{"formula": "rutile TiO2 with 2 Al for Ti and 1 O vacancy in 16 formula units", "case": "lowest arrangement found, (110) film at +2% biaxial strain, space group Cm", "xc": "r²SCAN+rVV10", "remark": "not checked against measurements; the rutile cell can't hold a distortion that may lower it; for one orientation of the dopants", "normalized projection of the VBM onto O atoms": 0.98, "Ti character of the CBM": 0.95}
{"formula": "TiO2 (rutile)", "case": "coherently strained (101) film, biaxial ε_∥ = +2%, P1 symmetry", "xc": "r²SCAN+rVV10", "remark": "not checked against measurements; its symmetry isn't settled", "normalized projection of the VBM onto O atoms": 0.95, "normalized projection of the VBM onto Ti atoms": 0.05, "Ti character of the CBM": 0.96}
{"formula": "perovskite-type SrHfO3 in which calcium replaces 6 of the strontium atoms in 8 formula units", "case": "one quasirandom arrangement, vanishing stress tensor, sp. gr. P21/m", "xc": "r²SCAN+rVV10", "remark": "not checked against measurements", "normalized projection of the VBM onto O atoms": 0.94, "normalized projection of the VBM onto Hf atoms": 0.05, "Hf character of the CBM": 0.84, "O character of the CBM": 0.07, "Ca character of the CBM": 0.06}
{"formula": "rutile TiO2 with 6 Zr for Ti in 8 formula units", "case": "one quasi-random cell, stress-free, space group Cm", "xc": "r²SCAN+rVV10", "remark": "not checked against measurements", "normalized projection of the VBM onto O atoms": 0.99, "Ti character of the CBM": 0.83, "O character of the CBM": 0.09, "Zr character of the CBM": 0.08}
{"formula": "rutile TiO2 supercell (8 formula units) with 1 Al substituting for Ti and 1 F for O", "case": "lowest-energy configuration found, (001) film under -2% biaxial strain, space group Cm", "xc": "r²SCAN+rVV10", "remark": "not checked against measurements", "normalized projection of the VBM onto O atoms": 0.98, "Ti character of the CBM": 0.93, "O character of the CBM": 0.06}
{"formula": "perovskite-type SrTiO3 in which hafnium replaces 1 of the titanium atoms in 8 formula units", "case": "stress-free, space group R3", "xc": "r²SCAN+rVV10", "remark": "not checked against measurements", "normalized projection of the VBM onto O atoms": 0.98, "Ti character of the CBM": 0.92, "O character of the CBM": 0.05}
{"formula": "CaTiO3 (perovskite)", "case": "(001) epilayer, in-plane strain ε_∥ = -2%, space group Pm", "xc": "r²SCAN+rVV10", "remark": "not checked against measurements", "normalized projection of the VBM onto O atoms": 0.94, "Ti character of the CBM": 0.93, "O character of the CBM": 0.05}
{"formula": "coherent, periodic multilayer of rock-salt-type SrO and BaO with layers parallel to (110)", "case": "3 and 1 cation planes in turn, stress-free, space group Pmmm", "xc": "r²SCAN+rVV10", "remark": "not checked against measurements", "normalized projection of the VBM onto O atoms": 0.87, "normalized projection of the VBM onto Ba atoms": 0.12, "Sr character of the CBM": 0.76, "Ba character of the CBM": 0.22}
{"formula": "perovskite SrTiO3 with 4 Ca for Sr in 8 formula units", "case": "one quasi-random cell, (001) film clamped to the lattice of LaNiO3, space group Pm", "xc": "r²SCAN+rVV10", "remark": "not checked against measurements; for one orientation of the dopants", "normalized projection of the VBM onto O atoms": 0.97, "Ti character of the CBM": 0.94}
{"formula": "coherent rutile TiO2/HfO2 multilayer with periodic (001) stacking", "case": "3 and 1 cation planes in turn, stress-free, space group Imma", "xc": "r²SCAN+rVV10", "remark": "not checked against measurements", "normalized projection of the VBM onto O atoms": 0.99, "Ti character of the CBM": 0.93}
{"formula": "Al-doped, O-deficient anatase TiO2 (4 Al_Ti + 2 V_O in 16 f.u.)", "case": "lowest-energy config. found, stress = 0, SG P-1", "xc": "r²SCAN+rVV10", "remark": "not checked against measurements; a lower form of the anatase cell exists", "normalized projection of the VBM onto O atoms": 0.96, "Ti character of the CBM": 0.91, "O character of the CBM": 0.08}
{"formula": "rutile TiO2 with 2 Sc for Ti and 1 O vacancy in 8 formula units", "case": "lowest arrangement found, (110) film at +2% biaxial strain, space group Imm2", "xc": "r²SCAN+rVV10", "remark": "not checked against measurements; for one orientation of the dopants", "normalized projection of the VBM onto O atoms": 0.99, "Ti character of the CBM": 0.91, "O character of the CBM": 0.07}
{"formula": "rutile TiO2 supercell (8 formula units) with 1 Si substituting for Ti", "case": "P1 phase, epitaxially strained in the (110) plane to match RuO2", "xc": "r²SCAN+rVV10", "remark": "not checked against measurements; for one orientation of the dopants", "normalized projection of the VBM onto O atoms": 1, "Ti character of the CBM": 0.93, "O character of the CBM": 0.06}
{"formula": "anatase-phase TiO2 with 2 Ti replaced by Y and 2 O replaced by F in a cell of 8 formula units", "case": "lowest-energy config. found, stress = 0, SG P-1", "xc": "r²SCAN+rVV10", "remark": "not checked against measurements; the anatase cell is partly reconstructed", "normalized projection of the VBM onto O atoms": 0.97, "Ti character of the CBM": 0.98}
{"formula": "perovskite SrTiO3 with 1 Zn for Ti and 2 Nb for Ti in 8 formula units", "case": "lowest arrangement found, stress-free, space group P1", "xc": "r²SCAN+rVV10", "remark": "not checked against measurements; functionals give different space groups", "normalized projection of the VBM onto O atoms": 0.72, "normalized projection of the VBM onto Zn atoms": 0.23, "Ti character of the CBM": 0.72, "Nb character of the CBM": 0.20, "O character of the CBM": 0.07}
{"formula": "Al-doped rutile TiO2 with 2 Al replacing Ti and 1 O vacancy per 8 formula units", "case": "most energetically favorable configuration examined, (101) film with -2% biaxial misfit strain, symmetry P1", "xc": "r²SCAN+rVV10", "remark": "not checked against measurements", "normalized projection of the VBM onto O atoms": 0.98, "Ti character of the CBM": 0.90, "O character of the CBM": 0.08}